AlPd7 (I4/mmm), -0.8% biaxial strain parallel to (001)
functional: MACE-MPA-0 (machine-learned potential)
energy relative to the unstrained cell: 0.721 meV/atom
mean in-plane stress, positive in tension: -0.982 GPa

Ni5Si (Cmmm), +1.6% biaxial strain parallel to (001)
functional: PET-OMat-S (machine-learned potential)
energy relative to the unstrained cell: 3.628 meV/atom
mean in-plane stress, positive in tension: 3.222 GPa

B20 manganese silicide, under uniaxial strain of +1.5% in the [001] direction, other dimensions fixed
functional: MACE-MPA-0 (machine-learned potential)
energy relative to the unstrained cell: 2.712 meV/atom
uniaxial stress, positive in tension: 4.827 GPa

SnNi6Ca2C (R-3m), +1.2% biaxial strain parallel to (0001)
functional: SevenNet-0 (machine-learned potential)
energy relative to the unstrained cell: 1.384 meV/atom
mean in-plane stress, positive in tension: 1.169 GPa

NiCo2NbSi5 (P3m1), under uniaxial strain of +1.5% in the [1-100] direction, other dimensions fixed
functional: GFN1-xTB (tight binding)
energy relative to the unstrained cell: 2.031 meV/atom
uniaxial stress, positive in tension: 2.761 GPa

NiPtRhOs (Pmmm), +1.2% biaxial strain parallel to (010)
functional: MACE-MPA-0 (machine-learned potential)
energy relative to the unstrained cell: 4.677 meV/atom
mean in-plane stress, positive in tension: 4.377 GPa

Al2Fe3 (Fdd2), -2.4% biaxial strain parallel to (010)
functional: PET-OMat-S (machine-learned potential)
energy relative to the unstrained cell: 13.52 meV/atom
mean in-plane stress, positive in tension: -7.471 GPa

NaBrF2 (R-3m), -2.4% biaxial strain parallel to (0001)
functional: WC
energy relative to the unstrained cell: 2.607 meV/atom
mean in-plane stress, positive in tension: -0.973 GPa

tetragonal SrTiO3 (I4/mcm), +1.5% biaxial strain in the (110) plane, other dimensions held
functional: SevenNet-l3i5+D3(BJ) (machine-learned potential)
energy relative to the unstrained cell: 6.824 meV/atom
mean in-plane stress, positive in tension: 5.847 GPa

AlFe4VSi2 (R3m), under uniaxial strain of -2.4% in the [0001] direction, other dimensions fixed
functional: CHGNet 0.3.0 (machine-learned potential)
energy relative to the unstrained cell: 6.771 meV/atom
uniaxial stress, positive in tension: -8.255 GPa

Zr3InN (Pm-3m), -2% uniaxial strain along [001]
functional: BEEF-vdW
remark: doubtful
energy relative to the unstrained cell: -1.675 meV/atom

In2Zn2S5 (R3m), -2.25% biaxial strain parallel to (11-20)
functional: rev-vdW-DF2
energy relative to the unstrained cell: 6.919 meV/atom
mean in-plane stress, positive in tension: -2.079 GPa

AlScY2O6 (R-3), uniaxially strained by +0.8% along [0001]
functional: SevenNet-l3i5 (machine-learned potential)
energy relative to the unstrained cell: 0.488 meV/atom
uniaxial stress, positive in tension: 1.672 GPa

In4AlGa5As8Bi2 (C2), +0.75% shear strain between [010] and [100]
functional: optPBE-vdW
energy relative to the unstrained cell: 0.167 meV/atom
shear stress: 0.250 GPa

α-cristobalite germanium(IV) oxide, uniaxially strained by +2% along [100]
functional: GGA-PBEsol
energy relative to the unstrained cell: 0.635 meV/atom
uniaxial stress, positive in tension: 0.795 GPa

Al5NiCo2 (I4mm), uniaxially strained by -1.2% along [100]
functional: EAM (force field)
energy relative to the unstrained cell: 1.162 meV/atom
uniaxial stress, positive in tension: -2.522 GPa

Hf2Cr2C3 (R3m), +2% biaxial strain parallel to (10-10)
functional: PET-OMat-S (machine-learned potential)
energy relative to the unstrained cell: 9.898 meV/atom
mean in-plane stress, positive in tension: 6.346 GPa

ordered Hf0.2Zr0.8N (I4/mmm), +2.4% biaxial strain parallel to (001)
functional: PET-MAD-S 1.6 (machine-learned potential)
energy relative to the unstrained cell: 21.16 meV/atom
mean in-plane stress, positive in tension: 11.06 GPa

RhC6N6H3 (P-31m), -1.2% biaxial strain parallel to (0001)
functional: r²SCAN
energy relative to the unstrained cell: 0.208 meV/atom
mean in-plane stress, positive in tension: -0.207 GPa

YNa2KCl6 (R3), +3% biaxial strain parallel to (0001)
functional: r²SCAN
energy relative to the unstrained cell: 4.600 meV/atom
mean in-plane stress, positive in tension: 0.959 GPa

scheelite-type barium tungsten oxide, uniaxially strained by -3.6% along [001]
functional: mBEEF
energy relative to the unstrained cell: 4.331 meV/atom
uniaxial stress, positive in tension: -2.037 GPa

Zn2GeO4 (R-3), -2% uniaxial strain along [0001]
functional: GGA-PBEsol
energy relative to the unstrained cell: 2.732 meV/atom
uniaxial stress, positive in tension: -3.273 GPa

ordered MgSe0.125Te0.875 (Fmm2), ε_biax = +1.5% in the (100) plane, all other strains zero
functional: PET-OMat-S (machine-learned potential)
energy relative to the unstrained cell: 3.688 meV/atom
mean in-plane stress, positive in tension: 1.131 GPa

AuCu2Li (I-4m2), +0.8% biaxial strain in the (110) plane
functional: PET-OMAD-S (machine-learned potential)
energy relative to the unstrained cell: 0.929 meV/atom
mean in-plane stress, positive in tension: 1.442 GPa

Ta4Ga3Al (Pmm2), +1.5% uniaxial strain along [001]
functional: MACE-MPA-0 (machine-learned potential)
energy relative to the unstrained cell: 1.887 meV/atom
uniaxial stress, positive in tension: 2.388 GPa

Pt2Pd3Cu (P4/mmm), -0.8% uniaxial strain along [100]
functional: EAM (force field)
energy relative to the unstrained cell: 0.508 meV/atom
uniaxial stress, positive in tension: -1.437 GPa

Sn5SSe3Te (I4mm), +1% uniaxial strain along [001]
functional: PET-OMAD-S (machine-learned potential)
energy relative to the unstrained cell: 0.651 meV/atom
uniaxial stress, positive in tension: 0.730 GPa

In2AuTi3 (P4/mmm), +1.5% biaxial strain parallel to (001)
functional: PET-OMat-S (machine-learned potential)
energy relative to the unstrained cell: 3.440 meV/atom
mean in-plane stress, positive in tension: 1.795 GPa

Ga2CuNi3Hf2 (P3m1), under uniaxial strain of +1.5% in the [0001] direction, other dimensions fixed
functional: PET-OMat-S (machine-learned potential)
energy relative to the unstrained cell: 2.327 meV/atom
uniaxial stress, positive in tension: 3.341 GPa

CrMo8 (I4/mmm), +2% biaxial strain parallel to (001)
functional: r2SCAN+rVV10
remark: doubtful
energy relative to the unstrained cell: 20.63 meV/atom

C12H8AuN5O3 (C2), -1.5% biaxial strain parallel to (001)
functional: PET-OMat-S+D3(BJ) (machine-learned potential)
energy relative to the unstrained cell: 0.645 meV/atom
mean in-plane stress, positive in tension: -0.510 GPa

AlCo3Ti2 (P4/mmm), -2.25% biaxial strain parallel to (001)
functional: GGA-PBEsol
remark: doubtful
energy relative to the unstrained cell: 9.416 meV/atom